Computed values

* LaZn3Ge2 (space group C2/m): r2SCAN electronic density of states at the Fermi level N(EF) 0.34 per eV per atom
* MgZrMn₄ intermetallic (space group F-43m): r2SCAN electronic density of states at the Fermi level N(EF) 0.69 per eV per atom